DFT results

C10H22Cl4N2Pt [P21/c]
functional: r2SCAN+rVV10
average partial charge on nitrogen by Bader partitioning: -1.10 e
average partial charge on hydrogen by Bader partitioning: 0.12 e
average partial charge on platinum by Bader partitioning: 0.56 e
average partial charge on carbon by Bader partitioning: 0.12 e
average partial charge on chlorine by Bader partitioning: -0.54 e

RbAu3Ga2 [Pnma]
functional: DFT (r2SCAN)
G-modulus: 21.9 GPa
Young's modulus E: 59.2 GPa
lateral contraction ratio ν: 0.35
theoretical density: 10.2 g/cm3
B: 67.1 GPa
elastic anisotropy (universal index): 0.12

AcNiRhO6 [P312]
functional: hybrid DFT (HSE06)
largest sphere-integrated Rh moment magnitude: 0.94 μB
largest sphere-integrated O moment magnitude: 0.13 μB

monoclinic MgCsSbTe₃ [P2₁/m, monoclinic]
functional: r2SCAN+rVV10
magnitude of CQ(Mg): 1.80 MHz
highest-frequency Mg NQR line: 0.483 MHz
Vzz(Sb): -7.39 ×10²¹ V/m²
Sb-site field-gradient asymmetry parameter: 0.11
magnitude of CQ(Sb): 97.0 MHz
highest-frequency Sb NQR line: 29.0 MHz

orthorhombic IrZrHf [Pnma, orthorhombic]
functional: DFT (r2SCAN)
average interband contribution to Im(ε) in the 800–2500 nm range: 28

monoclinic YCa₂SrS₄ [P2/m, monoclinic]
functional: DFT (r2SCAN)
plasma frequency: 3.46 eV
Fermi-surface rms average of vF: 6.75 ×10⁵ m/s
interconnect figure of merit ρλ: 28.0 ×10⁻¹⁶ Ω m²
smallest intraband plasma frequency: 3.23 eV
maximum plasma energy ħω_p: 3.70 eV
resistivity–mean free path product along the best axis: 25.4 ×10⁻¹⁶ Ω m²

KPb2Br5 [P21/c]
functional: r2SCAN+rVV10
n-type DOS effective mass: 2.8 m0
effective DOS Nc (T = 300 K): 1.2e+20 per cm³
gap to the next-higher conduction band: 0.00 eV
effective hole mass: 1.9 m0
valence-band density-of-states effective mass: 2.9 m0
valence-band effective DOS at 300 K: 1.3e+20 per cm³

hexagonal AgYO₂ [P6₃/mmc, hexagonal]
functional: hybrid DFT (HSE06)
calculated band gap: 3.85 eV

rhombohedral CrGeS₃ [R3̄, rhombohedral]
functional: r2SCAN+rVV10
shortest Ge–S bond length: 2.23 Å
shortest Cr–S bond length: 2.45 Å

monoclinic ScBiS₃ [P2₁/m, monoclinic]
functional: r2SCAN shifted to the HSE06 gap+SOC
static refractive index n(0): 2.92
optical dielectric constant: 8.54
589 nm refractive index: 3.34
birefringence in the long-wavelength limit: 0.297
birefringence (λ = 589 nm): 0.480
direct absorption onset at α = 1 μm⁻¹: 1.83 eV

cubic Ga₂Sc₆CO [Fm3̄m, cubic]
functional: DFT (r2SCAN)
imaginary part of the dielectric constant due to interband transitions at 3 eV: 15
imaginary part of the dielectric constant due to interband transitions at 5 eV: 8.4

cubic Na₆OSI₂ [Fm3̄m, cubic]
functional: DFT (r2SCAN)
Vzz(I): 0.00 ×10²¹ V/m²

Ta2Nb2Mn [I4/mmm]
functional: DFT (r2SCAN)
resistivity–mean free path product along the worst axis: 12.9 ×10⁻¹⁶ Ω m²

IrCuAl2 [Cmme]
functional: DFT (r2SCAN)
absorption cross section per unit volume of a small sphere in water from 400 to 700 nm: 8.9 μm²/μm³
absorption cross section per unit volume of a small sphere in water from 700 to 1350 nm: 1.6 μm²/μm³

tetragonal Ir₃NiLa₂Ge₄ [P4̄m2, tetragonal]
functional: DFT (r2SCAN)
partial DOS of La 5d states at EF per eV and La atom: 0.61
partial DOS of La 4f states at EF per eV and La atom: 0.079
partial DOS of Ni 3d states at EF per eV and Ni atom: 0.50
partial DOS of Ir 5d states at EF per eV and Ir atom: 0.49
partial DOS of Ge 4s states at EF per eV and Ge atom: 0.034
partial DOS of Ge 4p states at EF per eV and Ge atom: 0.35

trigonal Ga₂CoLa₃O₉ [P3̄m1, trigonal]
functional: hybrid DFT (HSE06)
calculated band gap: 4.11 eV